HSE06+D3(BJ) predicts that the Mo_Al substitutional defect near the interface of amorphous Al2O3 on 1L MoS2 (2.3 Å into the amorphous Al2O3 from interface 1, at a site bonded to 4 O) (remark: one site in one model; one charge is only metastable; includes a wider rearrangement of the stack; not converged with the cell's size; a broken-symmetry spin state; its depth differs with its charge; this method missed its lab check; includes rebonding) has a vertical level above valence band of monolayer MoS2 (charge -1 to 0) of 1.92 eV, a relaxation energy after the vertical transition (charge -1 to 0) of 1.04 eV and a mass-weighted displacement ΔQ between the charge states (0/-1) of 12.9 amu^½ Å.